Crystal & Symmetry & Case & Theory & Remark & Result & experimental value \\
\hline
orthorhombic NiGe & Pnma & (010) surface, 7.0 Å film & DFT (PBE) & - & mean density of states in a window of roughly ±0.4 eV centred on E$_{F}$ 0.551 states/eV per atom & - \\
rock-salt strontia & - & - & SevenNet-0 (machine-learned potential) & - & E$_{form}$ -2.8 eV atom⁻¹ & formation enthalpy -592 kJ/mol (NaCl type, 298 K) \\
InGaAsSb & R3m & (11-20) surface, 8.6 Å film & r2SCAN meta-GGA & - & surface energy σ 0.4 J/m² & - \\
MoSeTe & P63mc & - & HSE06@PBE & - & calculated energy band gap 1.0 eV & - \\
CuRu3 & Pm-3m & (111) surface, 8.6 Å film & DFT (PBEsol) & - & magnetization M 0.3 Bohr magnetons per atom & - \\
rock-salt AgCl & Fm-3m & (001) surface, 16.3 Å film & PBE0@PBE & - & electron affinity χ 3.8 eV & AgCl (Fm-3m): electron affinity 3 eV \\
GaAl$_{5}$N$_{6}$ & P31m, no. 157 & (10$\bar{1}$0) surface, slab thickness = 4.7 Å & WC & doubtful: it includes the strain energy of another functional's geometry & surface energy σ 2.7 J/m² & - \\
Sc$_{2}$GeHfO$_{7}$ & Cm, no. 8 & (010) surface, slab thickness = 13.2 Å & r2SCAN meta-GGA & - & average nearest-neighbour interatomic distance 1.879 Å; film thickness measured between the outermost atomic centers 12.37 Å; separation of the closest pair of atoms 1.726 Å & - \\